Simulation summary

the gas-phase dissociation B(NMe2) → B + NMe2 was studied in ωB97M-V//ωB97X-D3(BJ) (remark: not checked against measurements), where its D_0 equals 5.25 eV.
Within r2SCAN+rVV10, Sc-doped wurtzite AlN (33.3% of cations replaced), dopants in full columns along [0001] (no applied stress or strain, modeled with an Al₃₂Sc₁₆N₄₈ cell) is found to have a ρ of 3.388 g cm⁻³, an effective frequency of polar phonons polarized perpendicular to c of 616 cm⁻¹ and an effective frequency of polar phonons polarized along c of 496 cm⁻¹.
Within r2SCAN ΔSCF on r2SCAN+rVV10 geometries, a C atom (bonded to 2 H, C and Al, and to Al of the surface) of intact adsorbed AlEt3 on pristine NiAl (110) facet (surface coverage 1.08 nm⁻²) (remark: not checked against measurements) is found to have a core-level C 1s binding-energy shift (relative to C bonded to 2 H, C and Al in gaseous AlEt3, after adding the adsorbate-free surface's work function) of -1.03 eV, an initial-state part of the C 1s shift (relative to C bonded to 2 H, C and Al in gaseous AlEt3, after adding the adsorbate-free surface's work function) of 1.56 eV and a final-state (screening) part of the C 1s shift (relative to C bonded to 2 H, C and Al in gaseous AlEt3, after adding the adsorbate-free surface's work function) of -2.59 eV.
Within rev-vdW-DF2, surface-bound WOF₂ on silicon-terminated tetragonal WSi₂(112) (remark: this method missed its lab check; some starts fell apart, so it may be short-lived) is found to have an adsorption energy, with more negative values meaning stronger binding of -3.46 eV and an E_f (vs. W(s), HF(g), H₂O(g), H₂(g)) of -1.99 eV.
A complex of a substitutional B impurity at the Si site and an O vacancy in α-quartz silica (global-minimum configuration found for each charge state) was studied in DD-r2SCAN (remark: the supercell may bias an open shell's anisotropy; not checked against measurements), where its slope of the defect formation energy versus biaxial strain in the (001) plane (tensile positive) for charge state 0 equals 41 meV/%, its strain sensitivity of the defect formation energy under [100] uniaxial tensile stress, signed minimum over orientations (q = 0) equals 8 meV/% and its strain derivative of the defect formation energy for uniaxial stress along [100] (tensile strain positive), charge state 0, maximum over defect orientations equals 35 meV/%.
Se substitutional at the S site of freestanding single-layer 1T-ZrS₂ was studied in rev-vdW-DF2 (remark: not checked against measurements), where its formation energy in the 0 charge state from solid Se and α-S equals 0.41 eV.
the asymmetric 52.2° grain boundary (3 -4 0)/(2 -11 10) (Σ75) in fcc Rh was studied in LAK + Landauer transport (remark: the same calculation in r2SCAN missed its lab check), where its specific resistance equals 0.403 fΩ m², its electron reflection coefficient R (mean), (3 4̄ 0) side incidence equals 48.8 %, its electron reflection coefficient R (mean), (2 1̄1 10) side incidence equals 48.3 % and its Landauer conductance divided by cross-sectional area equals 1.205 ×10¹⁵ S/m².
Within ωB97M-V//ωB97X-D3(BJ), the WCl + O⁺ + 2e⁻ channel in the electron ionization of gas-phase WOCl (remark: not checked against measurements) is found to have a 0 K thermochemical threshold energy of 21.24 eV.
Within DFT-r2SCAN, heavily antimony-doped 3C-SiC (F-43m) with 0.926% silicon-site substitution (4.5×10²⁰ cm⁻³) (neutral dopants in a periodic supercell, undoped r2SCAN lattice parameters, without SOC) (remark: not checked against measurements) is found to have a band velocity at EF normalised to the undoped value after correction for band folding by the dopant array of 1, an unfolded spectral weight at the Fermi wave vector kF of 99 %, a Sb band character at EF of 3.2 % and a projected weight of the undoped band on the atom to be replaced, at the Fermi surface of 0.6 %.
Within transition-state theory on rev-vdW-DF2//r2SCAN+rVV10 (no better than guessing on published processes), the initial uptake of HfCl4 after the inhibitor acetylacetone (enol) (100 Pa; a full layer wherever it stays) on disordered RuO2 layer on Ru(0001), with 3.8 OH per nm² (a model of ruthenium's native oxide) versus amorphous SiO2 with 4.1 OH per nm² (precursor pressure at the surface 10 Pa) (remark: this method missed its lab check on sticking probabilities; first steps on ideal surfaces, not a film's selectivity; one patch of a glass that a learned potential made; the slab has a lower form; this approach missed its lab check on selectivity; uptake on oxidised Ru is rough) is found to have a log10 of the uptake rate ratio, surface-oxidized Ru versus SiO₂, 150 °C of 0.1, a log10 of the uptake rate ratio, surface-oxidized Ru versus SiO₂, 250 °C of 0.4 and a log10 of the uptake rate ratio, surface-oxidized Ru versus SiO₂, 350 °C of 0.8.
polar o-ZrO₂ with 12.5% of the cations replaced by Bi and 3.12% of the O sites left vacant as compensation (cell and ions relaxed to zero stress, single Zr₂₈Bi₄O₆₂ SQS cell) was studied in r2SCAN+rVV10 (remark: not checked against measurements), where its direction-averaged optical permittivity equals 5.21.
the TeOBr⁻ + Br dissociation channel of electron attachment to an isolated TeOBr₂ molecule was studied in PBE0-D3(BJ)//ωB97X-D3(BJ) (remark: not checked against measurements; a ground state's spin is unsure), where its 0 K thermochemical threshold energy equals -0.07 eV.
Within r2SCAN with half a core hole, an O atom (of a hydroxyl; neighbours Zn at 1.94 Å (which has 4 O), In at 2.11 Å (5 O); H at 0.990 Å; 0.99 Å from the defect) at interstitial H (charge +1; as a hydroxyl; nearest metals Zn at 2.5 Å, In at 2.6 Å, Ga at 2.9 Å, Zn at 2.9 Å and Zn at 3.1 Å) in amorphous InGaZnO4 (cooled at 3 K/ps) (remark: such values missed their lab check; a learned potential made the glass; includes a lasting rearrangement of the glass) is found to have a defect-induced shift of the same atom's O K-edge onset of 1.56 eV and an O K-edge XANES centroid shift (same atom, with defect minus without) of 1.40 eV.
Within RPBE ΔSCF on r2SCAN+rVV10 geometries, a C atom (in C9H9O3Ru; bonded to 2 H, C and Ru, and to Ru of the surface) of the adsorbed product of the step Ru(dmbd)(CO)3 → C9H9O3Ru* + H* (Ru(dmbd)(CO)3 dissociates at a C-H bond of one of the diene's methyls; dmbd = 2,3-dimethylbutadiene) on adsorbate-free Ru(0001) (surface coverage 0.99 nm⁻²) (remark: not checked against measurements; the product may have lower forms) is found to have a core-level C 1s binding-energy shift (relative to C bonded to 2 H, C and Ru in gaseous Ru(dmbd)(CO)3, after adding the adsorbate-free surface's work function) of -0.78 eV.
SiFCH₃ adsorbed on the Ir (111) facet was studied in rev-vdW-DF2, where its shortest interfacial Si–Ir bond, adsorbate Si to surface Ir equals 2.37 Å, its r(C–H) within the adsorbate equals 1.10 Å, its r(C–Si) within the adsorbate equals 1.87 Å and its r(Si–F) within the adsorbate equals 1.63 Å.
a single B_Si defect 1.5 Å beneath the Si-terminated CoSi₂(111) surface was studied in RPBE on rescaled rev-vdW-DF2 geometries (remark: the same calculation in rev-vdW-DF2 missed its lab check on pure metals; the thin clean slab is slightly more stable with its upper planes slid), where its substitutional impurity formation energy (μ_B set by gaseous BH₃ minus 3/2 H₂, μ_Si by bulk solid Si) equals 0.58 eV.